Q: What does HSE06 give for tetragonal CoLaSb₂(100) (P4/nmm) (6.5 Å slab)?
A: The WF is 4.01 eV.

Q: What does HSE06 give for a neutral vacant As site (VAs) in a sheet of As₂Te₃ (35-atom simulation cell)?
A: The WF is 5.27 eV.

Task: estimate the r²SCAN+rVV10 result for orthorhombic CuGaZn₃(010) (Cmcm) (11.5 Å slab).
Answer: WF 4.25 eV

Task: estimate the PBEsol result for tetragonal Ir₃Ti₄V(100) (I4/mmm) (6.5 Å slab).
Answer: WF 4.51 eV

Q: What does r²SCAN give for orthorhombic Au₄GeZn(010) (Fddd) (6.7 Å slab)?
A: The WF is 4.85 eV.

Q: What does r²SCAN-L give for a (311) film of Ag (about 10 Å thick, with Al for the outermost Ag)?
A: The WF is 4.35 eV.

Q: What does PBEsol give for orthorhombic Si₆TiV₂(001) (C222) (6.4 Å slab)?
A: The WF is 4.25 eV.

Q: What does r²SCAN give for orthorhombic Fe₄Mn(001) (Fmmm) (9.9 Å slab)?
A: The WF is 4.82 eV.